Calculations on K₃TaS₂Se₂ [Fmm2] with PET-OMAD-S (machine-learned potential) yield an E_form of -1.17 eV atom⁻¹.
With WC, we obtain for Nb₁₁Ni [Immm] a mean density of states in a window of roughly ±0.4 eV centred on EF of 1.106 states/eV per atom.